Calculated properties

With r2SCAN+rVV10, for one domain at 0 K, we obtain for GaAgTe2 [I-42d] a magnitude of the longitudinal piezoelectric coefficient d33 along c of 0.0 pC/N.
Calculations on LaGeS3 [P21/c] with r2SCANh yield a volume of 24.1 Å³ per atom.
Calculations on Ba2HfO4 [I4/mmm] with PBE0 yield a theoretical band-gap energy of 5.59 eV.
Calculations on LuAlB2O6 [R-3] with HSE yield a formation energy per atom of -3.02 eV/atom.
With r²SCAN, we obtain for Zn4MgSe5 [I-4] a density of 4.83 g cm⁻³, a ΔE vs. competing phases of 9 meV/atom and an energy of cohesion of 2.99 eV/atom.
Calculations on Si2BP [Pna21] with HSE yield a volume of 15.1 Å³ per atom.
Calculations on YbBr2 [Pbcn] with r²SCAN yield a shear modulus of 11 GPa and a Young's modulus of 29 GPa.
With Boltzmann equation in PET-MAD, on a structure that the potential relaxed and DFT didn't, we obtain for GaGe2SbO8 [Cmmm] (temperature: 300) a mean lattice thermal conductivity κL at 300 K (BTE, machine learning potential) of 29.00 W/(m·K), a phonon thermal conductivity in the direction of highest conductivity at 300 K from Boltzmann transport calculations with an ML potential of 35.43 W/(m·K), a κL along the lowest-κ direction at 300 K (MLIP, BTE) of 23.57 W/(m·K), a ratio of maximum to minimum directional lattice thermal conductivity at 300 K from the Boltzmann transport equation with a machine learning interatomic potential of 1.50, an average isotopically pure lattice thermal conductivity at 300 K (BTE, machine-learning potential) of 29.76 W/(m·K) and a MLIP-BTE average phonon linewidth normalized by frequency at 300 K of 0.94 %.
Calculations on Sc2SiSe [Cmcm] with Boltzmann equation in r2SCAN+rVV10 yield a fractional contribution of intermode tunnelling to κph at T = 300 K from the phonon Boltzmann equation in r2SCAN of 1.23 % and a mean relative phonon linewidth at 300 K (BTE, r2SCAN) of 0.58 %.
With Boltzmann equation in r2SCAN, with Ag's mass set to 35, we obtain for Ag2InGaTe4 [I-4] (temperature: 300, mass of: Ag, mass: 35.0) a share of κ_lat due to interband phonon tunnelling at 300 K (r2SCAN, Boltzmann equation, mass substitution on one element) of 2.40 %, a Γ_4ph/Γ_total of heat-carrying phonons at 300 K (r2SCAN, BTE, mass of one element changed) of 30.1 %, a phonon mean free path at 50% cumulative lattice thermal conductivity at 300 K (BTE, r2SCAN, one element's mass changed) of 70.6 nm, an a-axis lattice thermal conductivity κ_lat at 300 K with mass substitution on one element (r2SCAN, phonon BTE) of 2.98 W/(m·K), a b-axis lattice thermal conductivity at 300 K (BTE, r2SCAN) with the atomic mass of one element changed of 2.98 W/(m·K) and a κL along c at 300 K (r2SCAN BTE, mass of one atomic species changed) of 2.74 W/(m·K).
Calculations on SnCa2O4 [Pbam] with r2SCAN, of the electrons alone, at long wavelengths yield a linear birefringence of 0.057 and an index of refraction of 1.913.
With r²SCAN, we obtain for MgSnO3 [Pnma] a formation energy per atom of -2.24 eV/atom.
Calculations on VMgO3 [Cmcm] (temperature: 300) with HSE (remark: without scattering by spins) yield a lattice thermal conductivity along the most conductive direction at 300 K from the Boltzmann transport equation with HSE06 of 15.91 W/(m·K), an average lattice thermal conductivity without isotope scattering at 300 K from the Boltzmann transport equation using HSE06 of 14.86 W/(m·K), a κ_lat (a axis, 300 K, HSE06 BTE) of 15.68 W/(m·K), a lattice thermal conductivity κb at 300 K from HSE06 BTE calculations of 12.70 W/(m·K) and a lattice thermal cond. κ_latt ∥ c (T = 300 K, HSE06, Boltzmann eq.) of 15.91 W/(m·K).
With r2SCAN+rVV10, we obtain for Laves phase Bi2Cs [Fd-3m] a shear modulus of 13 GPa and a Young's modulus of 33 GPa.
With phonons at Γ and the response to a field (r2SCAN), we obtain for AlGaSb2 [R3m] a total (electronic + ionic) dielectric constant passed to AMSET of 14.0 and an effective polar-optical-phonon (POP) energy of 32 meV.
Calculations on Ni2Gd2O5 [C2/c] with r²SCAN yield a density of 7.98 g cm⁻³, a ΔE vs. competing phases of 86 meV/atom and an energy of cohesion of 6.01 eV/atom.